Calculated properties

monoclinic Hf$_{7}$Ge$_{16}$OsO$_{48}$ [P2] was studied in DFT-r2SCAN, where its volumetric mass density equals 5.59 g cm⁻³ and its cohesive energy equals 5.75 eV atom⁻¹.

orthorhombic Ce$_{3}$PtZrO$_{9}$ [Fmmm] was studied in DFT-r2SCAN, where its volumetric mass density equals 7.83 g cm⁻³, its decomposition energy (negative if stable) equals 74 meV per atom and its cohesive energy equals 6.68 eV atom⁻¹.

Within r2SCAN+rVV10, Ag3TaF8 [C2/c] is found to have a volumetric mass density of 6.86 g cm⁻³, a decomposition energy (negative if stable) of -24 meV per atom and a cohesive energy of 4.45 eV atom⁻¹.

Within DFT-r2SCAN, monoclinic Nb$_{3}$Rh$_{8}$Pd$_{5}$ [C2/m] is found to have a volumetric mass density of 11.58 g cm⁻³, a decomposition energy (negative if stable) of 40 meV per atom, a cohesive energy of 5.62 eV atom⁻¹ and an electronic DOS g(E$_{F}$) of 0.77 per eV per atom.

In the lab, NbSi2 (P6222) shows a density of 5.72 g/cm³. C40 niobium disilicide was studied in DFT-r2SCAN, where its volumetric mass density equals 5.67 g cm⁻³, its cohesive energy equals 5.79 eV atom⁻¹ and its electronic DOS g(E$_{F}$) equals 0.338 per eV per atom.

trigonal K$_{2}$Pt$_{2}$In [P-3m1] was studied in r2SCAN+rVV10, where its volumetric mass density equals 7.33 g cm⁻³, its cohesive energy equals 3.60 eV atom⁻¹ and its electronic DOS g(E$_{F}$) equals 0.34 per eV per atom.

Within r2SCAN+rVV10, tetragonal CsHf$_{6}$Si$_{10}$Te$_{2}$ [P-4m2] is found to have a volumetric mass density of 7.96 g cm⁻³, a decomposition energy (negative if stable) of 29 meV per atom, a cohesive energy of 5.65 eV atom⁻¹ and an electronic DOS g(E$_{F}$) of 0.20 per eV per atom.

Within DFT-r2SCAN, Hf2AuC [P4/nmm] is found to have a volumetric mass density of 14.64 g cm⁻³, a decomposition energy (negative if stable) of 61 meV per atom, a cohesive energy of 6.72 eV atom⁻¹ and an electronic DOS g(E$_{F}$) of 0.39 per eV per atom.

Within DFT-r2SCAN, monoclinic Li$_{2}$BeSiSe$_{4}$ [Pc] is found to have a volumetric mass density of 3.60 g cm⁻³, a decomposition energy (negative if stable) of -3 meV per atom and a cohesive energy of 3.72 eV atom⁻¹.

Within DFT-r2SCAN, hexagonal Zr$_{6}$Au$_{3}$C$_{4}$ [P6$_{3}$/mmc] is found to have a volumetric mass density of 9.47 g cm⁻³, a cohesive energy of 6.60 eV atom⁻¹ and an electronic DOS g(E$_{F}$) of 0.37 per eV per atom.

rhombohedral Ge$_{2}$TeI$_{2}$ [R-3m] was studied in rev-vdW-DF2, where its volumetric mass density equals 5.44 g cm⁻³ and its decomposition energy (negative if stable) equals 19 meV per atom.

Within DFT-r2SCAN, monoclinic MnGa$_{14}$SiAs$_{16}$ [Cm] is found to have a volumetric mass density of 5.15 g cm⁻³, a decomposition energy (negative if stable) of 18 meV per atom and a cohesive energy of 3.34 eV atom⁻¹.

Be4Nb4N7 [P63/m] was studied in DFT-r2SCAN, where its volumetric mass density equals 6.09 g cm⁻³, its decomposition energy (negative if stable) equals 104 meV per atom and its cohesive energy equals 6.13 eV atom⁻¹.

Within DFT-r2SCAN, hexagonal V$_{2}$Ge$_{2}$C [P6$_{3}$/mmc] is found to have a volumetric mass density of 6.56 g cm⁻³, a decomposition energy (negative if stable) of 75 meV per atom, a cohesive energy of 5.30 eV atom⁻¹ and an electronic DOS g(E$_{F}$) of 0.61 per eV per atom.

Within DFT-r2SCAN, orthorhombic Ba$_{2}$IrO$_{3}$ [Immm] is found to have a volumetric mass density of 8.17 g cm⁻³, a decomposition energy (negative if stable) of 63 meV per atom, a cohesive energy of 5.41 eV atom⁻¹ and an electronic DOS g(E$_{F}$) of 0.27 per eV per atom.

Ba4Sr3LaO8 [I4/mmm] was studied in r2SCAN+rVV10, where its volumetric mass density equals 5.89 g cm⁻³, its decomposition energy (negative if stable) equals 88 meV per atom, its cohesive energy equals 5.49 eV atom⁻¹ and its electronic DOS g(E$_{F}$) equals 0.16 per eV per atom.